{"compound": "AgZn4", "space_group": "Immm, No. 71", "method": "r2SCAN", "intraband plasma frequency [eV]": 8.64, "rms band velocity at the Fermi level [×10⁵ m/s]": 13.1, "ρλ [×10⁻¹⁶ Ω m²]": 9.03, "minimum unscreened plasma frequency [eV]": 7.52, "highest plasma frequency ωp in any direction [eV]": 9.35, "resistivity × MFP along the best axis [×10⁻¹⁶ Ω m²]": 7.94}
{"compound": "V5MoCr6", "space_group": "Cmmm, No. 65", "method": "r2SCAN", "intraband plasma frequency [eV]": 5.28, "rms band velocity at the Fermi level [×10⁵ m/s]": 4.02, "ρλ [×10⁻¹⁶ Ω m²]": 7.98, "minimum unscreened plasma frequency [eV]": 4.89, "highest plasma frequency ωp in any direction [eV]": 5.87, "resistivity × MFP along the best axis [×10⁻¹⁶ Ω m²]": 6.49}
{"compound": "AgCuS4", "space_group": "P2/c, No. 13", "method": "r2SCAN", "intraband plasma frequency [eV]": 0.41, "rms band velocity at the Fermi level [×10⁵ m/s]": 1.84, "ρλ [×10⁻¹⁶ Ω m²]": 572, "minimum unscreened plasma frequency [eV]": 0.28, "highest plasma frequency ωp in any direction [eV]": 0.47, "resistivity × MFP along the best axis [×10⁻¹⁶ Ω m²]": 457}
{"compound": "Bi4Mn6O19", "space_group": "I23", "method": "r²SCAN+U", "intraband plasma frequency [eV]": 0.60, "rms band velocity at the Fermi level [×10⁵ m/s]": 0.63, "ρλ [×10⁻¹⁶ Ω m²]": 90.7, "transport spin polarization [%]": 100}
{"compound": "La2RuAg", "space_group": "P4/mmm, No. 123", "method": "r2SCAN", "intraband plasma frequency [eV]": 4.16, "rms band velocity at the Fermi level [×10⁵ m/s]": 4.92, "ρλ [×10⁻¹⁶ Ω m²]": 14.7, "minimum unscreened plasma frequency [eV]": 3.48, "highest plasma frequency ωp in any direction [eV]": 4.46, "resistivity × MFP along the best axis [×10⁻¹⁶ Ω m²]": 12.9}
{"compound": "PtCu2Zn6", "space_group": "P-3m1, No. 164", "method": "r2SCAN", "intraband plasma frequency [eV]": 7.42, "rms band velocity at the Fermi level [×10⁵ m/s]": 12.2, "ρλ [×10⁻¹⁶ Ω m²]": 11.1, "minimum unscreened plasma frequency [eV]": 6.65, "highest plasma frequency ωp in any direction [eV]": 7.77, "resistivity × MFP along the best axis [×10⁻¹⁶ Ω m²]": 10.2}
{"compound": "ordered Hf0.25Zr0.75", "space_group": "Pmmn, No. 59", "method": "r2SCAN", "intraband plasma frequency [eV]": 3.79, "rms band velocity at the Fermi level [×10⁵ m/s]": 4.30, "ρλ [×10⁻¹⁶ Ω m²]": 15.9, "minimum unscreened plasma frequency [eV]": 3.67, "highest plasma frequency ωp in any direction [eV]": 4.01, "resistivity × MFP along the best axis [×10⁻¹⁶ Ω m²]": 13.0}
{"compound": "TiPd6Au5", "space_group": "Cmmm, No. 65", "method": "r2SCAN", "intraband plasma frequency [eV]": 4.28, "rms band velocity at the Fermi level [×10⁵ m/s]": 5.24, "ρλ [×10⁻¹⁶ Ω m²]": 15.5, "minimum unscreened plasma frequency [eV]": 4.10, "highest plasma frequency ωp in any direction [eV]": 4.50, "resistivity × MFP along the best axis [×10⁻¹⁶ Ω m²]": 14.4}